Calculated properties

Crystal, Space group, Case, Method, Remark, Formation energy [eV]
Cd3ZnS4, R3m, "neutral Zn interstitial, 32-atom cell, from the pure elements", HSE06, doubtful: it includes the strain energy of another functional's geometry, 3.0
In₉Y₂Mg, P4/mmm, "neutral antisite Y on the In sublattice (Y_In) (site 1 of 4), 24-atom supercell, referenced to the pure elements", r2SCAN, -, -0.9
Rh₄LaMg, F4̄3m, "neutral Mg vacancy (V_Mg), 24-atom supercell, referenced to the pure elements", HSE06, doubtful: it includes the strain energy of another functional's geometry, 1.6
Hf2ZrPd9, P4/mmm, "neutral Pd vacancy (site 4 of 4), 24-atom cell, from the pure elements", SOGGA, doubtful: it includes the strain energy of another functional's geometry, 2.8
Ru₃Mo₂W, P6̄m2, "neutral antisite Mo on the W sublattice (Mo_W), 54-atom supercell, referenced to the pure elements", r2SCAN+SOC, doubtful: it includes the strain energy of another functional's geometry, -0.1
Y8As3Te4Se, R-3m, "neutral As vacancy, 32-atom cell, from the pure elements", r2SCAN-L, doubtful: it includes the strain energy of another functional's geometry, 4.4
Pt9Cu2In, P4/mmm, "neutral Cu-on-Pt antisite (site 2 of 4), 24-atom cell, from the pure elements", MACE-MPA-0 (machine-learned potential), -, -0.2
Y8Ge5Te, I-4, "neutral Y-on-Ge antisite (site 1 of 2), 28-atom cell, from the pure elements", r2SCAN+SOC, doubtful: it includes the strain energy of another functional's geometry, 4.9
AlTi₃B₄, Pmmm, "neutral antisite B on the Al sublattice (B_Al), 32-atom supercell, referenced to the pure elements", r2SCAN+rVV10, -, 1.8
PdRb₂H₆, Fm3̄m, "neutral interstitial H (Hᵢ), 36-atom supercell, referenced to the pure elements", MS-B86bl, doubtful: it includes the strain energy of another functional's geometry, 1.1
Mg5Zn3O8, P2/m, "neutral Mg vacancy (site 2 of 3), 32-atom cell, from the pure elements", HSE06, doubtful: it includes the strain energy of another functional's geometry, 9.8
CoCa₅O₆, C2/m, "neutral Ca vacancy (V_Ca) (site 1 of 3), 36-atom supercell, referenced to the pure elements", LDA, doubtful: it includes the strain energy of another functional's geometry, 5.4
Sn₄GeSi₉, Cm, "neutral interstitial O (Oᵢ), 42-atom supercell, referenced to the pure elements", PBEsol, doubtful: a reported test of magnetic order or of stability may not show what is said of it, -2.9
AlGaZnSe₃Te, P1, "neutral Se vacancy (V_Se) (site 1 of 3), 35-atom supercell, referenced to the pure elements", LDA, doubtful: it includes the strain energy of another functional's geometry, 3.0
Si13C, Imm2, "neutral Si vacancy (site 4 of 7), 28-atom cell, C-rich", r2SCAN+rVV10, -, 3.6
ordered TiSi₀.₅Ge₀.₅, Pmmm, "neutral antisite Ge on the Si sublattice (Ge_Si), 32-atom supercell, referenced to the pure elements", PBEsol, -, 0.1